DFT results

[LAK on r2SCAN geometries] amorphous InGaZnO4 cooled from the melt at 270 K/ps, In atom (bonded to 5 O; 3.54 Å from the defect) at an O vacancy (charge +2; the missing O was bonded to 3 In and 1 Ga; nearest metals In at 2.0 Å, In at 2.2 Å, Ga at 2.8 Å, In at 2.8 Å and In at 3.5 Å) (remark: such values missed their lab check, which had only other elements; a learned potential made the glass; the structure isn't a minimum in HSE06; includes a lasting rearrangement of the glass): ¹¹⁵In NQCC (C_Q) = 144 MHz
[PBEsol at r2SCAN's lattice] diamond cubic Si, nitrogen substitutional adjacent to a tin substitutional, charge +1, C3v symmetry, local vibrational mode: the only one, 2-fold degenerate (remark: may depend on the cell's size and k-points): harmonic vibrational frequency = 520 cm⁻¹
[DFT (PBEsol)] defective SrTiO3 in the perovskite structure with 1 O vacancy and 2 Ti-site Sc per 8 f.u., lowest arrangement found, stress-free, space group P1, pseudocubic axes a ≤ b ≤ c (remark: not checked against measurements): lattice parameter a = 3.920 Å, b = 3.934 Å, c-axis lattice constant = 3.954 Å, volume per f.u. = 60.98 Å3, ⟨B–X–B⟩ angle (B = octahedral cation, X = bridging anion) = 167.0 °, max. cell-angle deviation from 90° = 0.1 °
[one-shot HSE06 on r2SCAN+rVV10 orbitals and geometries] vacuum-separated ZrO2 (-101) slab containing 8 cation layers and constructed from the monoclinic structure (space group P21/c), with 2 H2O taken up on each face per 35 Å² cell (remark: not checked against measurements; sensitive to the arrangement of H): IP − IP_bare (each from the bulk valence band edge and averaged over both faces) = -0.09 eV
[r2SCAN meta-GGA] a-In–Ga–Zn–O with cation ratio In:Ga:Zn = 1:3:2, O atom (bonded to 2 Ga and 1 Zn; 3.35 Å from the defect) at an O vacancy (charge +2; the missing O was bonded to 1 Ga and 2 Zn; nearest metals Zn at 2.4 Å, Zn at 2.6 Å, Ga at 2.8 Å, Ga at 3.4 Å and Ga at 3.4 Å) (remark: not checked against measurements; a learned potential made the glass; without the cell's charged background, about 0.2 eV higher per unit of positive charge; with the core hole its sign may differ): initial-state oxygen 1s core-electron binding energy minus its mean value in the film without defects = 0.32 eV, initial-state ΔBE(O 1s) vs. the same atom without the defect = -0.10 eV
[PBE0-D3(BJ)/SMD//B3LYP-D4 with no outer waters] aqueous conversion of [RuO3(OH)(H2O)]⁻ (trigonal bipyramidal, triplet) to [RuO2(OH)3]⁻ (trigonal bipyramidal, singlet), balanced by liquid water (remark: not checked against measurements): standard Gibbs free energy change at 25 °C = 17.3 kJ mol⁻¹
[RPBE//r2SCAN+rVV10] Cl/NH-terminated β-Si3N4(0001) (6.0 Cl/nm², 6.0 NH/nm²), etch step (*N)2(*NH)SiCl + HF(g) → (*N)2(*NH)SiF + HCl(g) (HF replacing Cl), 1.50 nm² cell (remark: not checked against measurements): pre-reaction adsorption energy (negative = favorable) = 0.00 eV, overall reaction energy (isolated reactants to isolated products) = -0.74 eV, energy of the adsorbed products relative to the separated reactants = -0.68 eV, desorption energy E_des of the volatile product = -0.06 eV
[scalar-relativistic r2SCAN] pair of neutral Se and Au atoms in vacuum, lowest electronic state found, relative to the separate atoms (remark: not checked against measurements): interaction energy at a separation of 1.4 Å = 31.62 eV, interaction energy at a separation of 1.5 Å = 18.66 eV, interaction energy at a separation of 1.6 Å = 10.32 eV, interaction energy at a separation of 1.8 Å = 1.599 eV, interaction energy at a separation of 2 Å = -1.702 eV, interaction energy at a separation of 2.2 Å = -2.660 eV